Simulation summary

Formula & Symmetry & Functional & Remark & Excess enthalpy over a mechanical mixture of I$\bar{4}$2m Cu$_2$CoPbSe$_4$ and I$\bar{4}$2m Cu$_2$ZnPbSe$_4$ [meV atom⁻¹] \\
\hline
Cu4ZnCoPb2Se8 & Amm2 & r²SCAN & doubtful: it includes the strain energy of another functional's geometry & 2.099 \\